Simulation summary

Crystal; Space group; Theory; Result
VRuRhPt; Pmmm; r²SCAN; "number of electrons in occupied 5d states per Pt atom 8.8; Pt 5d-band center vs. E_F (occupied states) -4.46 eV"
dipotassium manganate; No. 62; r2SCAN+U; "number of electrons in occupied 3p states per K atom 6.0; occupied K 3p band centre relative to the VBM -12.61 eV; number of electrons in occupied 3d states per Mn atom 4.8; occupied Mn 3d band centre relative to the VBM -5.23 eV; number of electrons in occupied 2p states per O atom 4.8; occupied O 2p band centre relative to the VBM -3.31 eV"
NaLiHgSe₂; No. 12; r2SCAN+rVV10; "number of electrons in occupied 5d states per Hg atom 9.9; occupied Hg 5d band centre relative to the VBM -6.46 eV; number of electrons in occupied 4p states per Se atom 5.2; occupied Se 4p band centre relative to the VBM -1.76 eV"
LaYbOs₂Si₂; No. 99; r²SCAN; "number of electrons in occupied 4f states per Yb atom 13.7; Yb 4f-band center vs. E_F (occupied states) -0.37 eV; number of electrons in occupied 5d states per Os atom 7.2; Os 5d-band center vs. E_F (occupied states) -2.76 eV; number of electrons in occupied 3p states per Si atom 2.8; Si 3p-band center vs. E_F (occupied states) -3.59 eV"